Formula; Space group; Case; Method; Remark; Electron affinity (EA) [eV]; measured
4H-tin disulfide; -; two-dimensional crystal, 3 layers thick; TPSS; -; 5.29; SnS2 (P-3m1): electron affinity 4.16 eV (single crystal, 300 K, slight surface contamination, possible band bending, XPS and IPES)
lonsdaleite (carbon); -; (10-10) slab, 4.4 Å slab, dangling bonds saturated with H; PBE0@PBE; -; 0.50; -
γ-triphosphorus pentanitride (100); -; thickness t = 3.9 Å; WC; -; 4.79; -
ordered TaAs0.5P0.5; -; film with its surfaces parallel to the (11-20) planes, ~10 Å thick, outermost As replaced by Sb; GGA-PBEsol; -; 4.38; -
K2S; Fm-3m; (111) surface, 8.6 Å film; LAK; -; 1.03; -
trigonal WSeTe; P-3m1; two-dimensional crystal, 2 layers thick; r2SCAN meta-GGA; doubtful; 4.65; -
In2SeS; R3m; sheet, 2 layers; rVV10; doubtful; 5.07; -
tetragonal TlInSe2; I4/mcm; (101) surface, 5.2 Å film; GGA-PBE; -; 3.22; -